We ran r²SCAN+D3(BJ) on Lu₂HfZrN₂O₄ [C2] and found that its formation energy is -3.05 eV/atom. We ran HSE06+D3(BJ) on Ta₂NbS₆ [Cm] and found that its calculated Eg is 0.00 eV. When Ga3AlP2As2 [R3m] (+3% biaxial strain in the (11-20) plane) is calculated with r2SCAN, the strain energy per atom is 20.54 meV/atom and the average of the two in-plane principal stresses (tension taken as positive) is 4.894 GPa. We ran r²SCAN+D3(BJ) on AsSb₃Se₄Te₂ [Pm] and found that its directionally averaged hole effective mass (harmonic mean) is 0.234 mₑ. When SrPb₅Te₆ [C2/m] is calculated with AM05, the atomic volume is 34.3 Å3/atom. When Ba₂CuAg [R3m] is calculated with HSE06 (remark: without LO-TO splitting), the ω_max(Γ) is 124 cm⁻¹. When 1T-SnSe2 [P-3m1] (-1.5% biaxial strain in the (0001) plane) is calculated with HSE06+D3(BJ), the calculated Eg is 1.24 eV. Experimentally, unstrained SnSe2 (P-3m1) has a band gap of 1.02 eV. When NaAuAl₂Se₄ [I4̄] is calculated with r2SCAN, the ρ_calc is 4.853 g cm⁻³, the average nearest-neighbor distance is 2.475 angstrom, the cell parameter a is 6.146 angstrom, the c-axis lattice parameter is 10.69 angstrom, the mean bond length at the Na site for 4-fold coordination is 2.778 angstrom and the mean bond length at the Au site for 4-fold coordination is 2.672 angstrom.